dimer-reconstructed Si(100)-(2×1) surface with each dimer atom capped by one F, etch step H(g) → H (on its neighbour Si), with the surface's Si-Si parted (the first reaction of H• near the Si-Si back bond of (*Si)2(*SiF)SiF), 1.18 nm² cell | HSE06-D3(BJ)//r²SCAN+rVV10 with a CCSD(T) cluster correction (remark: not checked against measurements) | reaction energy from the separated reactants to the product: -0.87 eV
cleavage of free RuO2F⁺ into RuO2 and F with the charge retained on the F fragment | ωB97M-V//ωB97X-D3(BJ) (remark: not checked against measurements; the double hybrid and the other functionals disagree; a ground state's spin is unsure) | dissociation energy at 0 K: 10.32 eV
Σ83 (735)[11-2] symmetric tilt grain boundary in bcc W | PBEsol + SOC + Landauer transport (remark: the same calculation in r2SCAN missed its lab check) | specific resistance: 1.44 fΩ m² | average electron reflection coefficient: 52.9 % | Landauer–Büttiker conductance per unit area: 0.3669 ×10¹⁵ S/m²
the reaction MoO2I* → MoO2* + I* on Mo(321) | rev-vdW-DF2 (remark: this method puts whole depositions too far uphill) | surface reaction energy ΔE, each adsorbate in its own cell: -0.94 eV
InGaZnO4 [P2/m], O(i) center, with its cations ordered, in its lowest form at each charge | r2SCAN (remark: not checked against measurements) | algebraically smallest eigenvalue of P_ij, the elastic dipole tensor, in the -2 charge state with E_F at the valence-band edge (positive if the crystal expands): -2.1 eV | intermediate principal value of the elastic dipole tensor (positive = expansive) for charge state -2, Fermi level at the VBM: 9.8 eV | maximum eigenvalue of the elastic dipole tensor P_ij for q = -2 and E_F = E_VBM (positive = expansive): 14.7 eV
gas-phase electron-impact dissociative ionization CF3 + e⁻ → F⁺ + CF2 + 2e⁻ | ωB97M-V//ωB97X-D3(BJ) (remark: not checked against measurements) | thermochemical threshold at 0 K: 20.96 eV
a 6-atom Pt cluster on Cu(100), lowest flat-lying form | r²SCAN+rVV10 | minimum Pt–Pt distance within the cluster: 2.58 Å | shortest adsorbate–Cu(surface) distance: 2.48 Å | net atomic charge summed over the cluster, Bader method: -1.92 e | m_s of the cluster (Hirshfeld, net): 0.0 μB | adhesion energy from a single-point free-cluster reference at the supported geometry (positive if bound): 16.66 eV
baddeleyite (ZrO2), Mo(Zr) center, net spin 2 μB at charge 0 and 3 μB at charge -1 | HISS | mass-weighted displacement ΔQ between charge states 0 and -1: 2.93 amu^½ Å | max. atomic displacement, 0/-1: 0.33 Å
interstitial H2 in amorphous InGaZnO_x (In:Ga:Zn = 1:3:6), mean over sites beside voids | r2SCAN (remark: a learned potential made the glass; not checked against measurements) | lowest one-step dissociation barrier of H2 to M–H and O–H (charge 0): 0.50 eV | minimum activation energy for a single H2 diffusion jump in the 0 charge state: 0.96 eV
gas-phase reaction SiH3(NMe2) + NH3 → SiH3(NH2) + HNMe2 | PBE0-D3(BJ) (remark: not checked against measurements; the barrier from the reactants' complex may be much higher) | H_TS − ΣH(separated reactants) at 298 K, one step: 92.1 kJ/mol | S(TS) − ΣS(separated reactants) at 298 K and 1 bar, one step: -164 J/(mol K)
α-PbO2-type TiO2 with 4 Ga for Ti and 2 O vacancies in 8 formula units, lowest arrangement found, stress-free, space group P-1 | HSE06 on r²SCAN+rVV10 geometries (remark: not checked against measurements; the α-PbO2-type cell is probably only metastable; the α-PbO2-type cell is partly reconstructed; the α-PbO2-type cell's phonons weren't tested) | calculated band gap: 4.47 eV
free pair of neutral bromine and bismuth atoms, lowest electronic state found, spin-unrestricted | scalar-relativistic r²SCAN | difference between the numbers of majority- and minority-spin electrons at 0.35 Å: 2 | difference between the numbers of majority- and minority-spin electrons at 0.4 Å: 4 | difference between the numbers of majority- and minority-spin electrons at 0.45 Å: 4 | difference between the numbers of majority- and minority-spin electrons at 0.5 Å: 4 | difference between the numbers of majority- and minority-spin electrons at 0.6 Å: 4 | difference between the numbers of majority- and minority-spin electrons at 0.7 Å: 2
GaN, Fe(Ga) center, in its lowest form at each charge | HSEsol (remark: not checked against measurements) | defect relaxation volume in charge state -1 at E_F = E_VBM: 2.8 Å3 | defect relaxation volume in charge state -1 at E_F = E_CBM: -3.0 Å3 | biaxial strain coefficient of the formation energy ((001) plane, tensile strain positive) in charge state -1, Fermi energy at the valence-band maximum: -31 meV/% | dE_f/dε for uniaxial stress ∥ [100] (ε > 0 in tension, q = -1, E_F = E_VBM, min. over orientations): -15 meV/% | upper limit over orientations of the formation energy vs. tensile strain slope, uniaxial stress along [100], charge -1, Fermi energy at the valence band edge: -2 meV/%
gas-phase ion-pair formation e⁻ + MoO2(NMe2) → MoO(NMe2)⁺ + O⁻ + e⁻ | B2GP-PLYP-D3(BJ)//ωB97X-D3(BJ) (remark: not checked against measurements) | thermochemical threshold at 0 K: 12.57 eV
LaB2C2 [P4/mbm], r2SCAN structure | r²SCAN + Boltzmann transport with a constant relaxation time (remark: this method missed its lab check on Hall coefficients for a constant mean free path) | weak-field ordinary Hall coefficient at 295 K with the magnetic field along the a axis: -2.54 ×10⁻¹⁰ m³/C | 295 K low-field ordinary Hall coefficient (B along c, electrons negative, holes positive): -3.35 ×10⁻¹⁰ m³/C | 295 K ordinary Hall coeff. (low field, avg. over directions, − for electrons, + for holes): -2.81 ×10⁻¹⁰ m³/C
metal–insulator–metal stack of o-Hf0.5Zr0.5O2 and two W(001) contacts, enriched in oxygen by 6.0 atoms per nm², O atom (bonded to 1 Al at 1.80 Å, 1 W at 2.01 Å and 1 Zr at 2.20 Å; bonded to the added Al; 1.9 Å into the orthorhombic Hf0.5Zr0.5O2 from the electrode's outer plane that the polarization points towards) at Al on Zr's site (3.1 Å into the orthorhombic Hf0.5Zr0.5O2 from the electrode's outer plane that the polarization points towards) in a stack | PBEsol ΔSCF on r²SCAN geometries (remark: atoms' shifts narrowly missed their lab check; one small model of the interface; the stack has a lower, rebuilt form) | defect-induced shift in the O 1s binding energy of the same atom: -0.83 eV | initial-state part of the defect-induced O 1s BE shift (same atom, with vs. without the defect): -1.11 eV | final-state component of the O 1s CLS vs. the same atom in the defect-free cell: 0.28 eV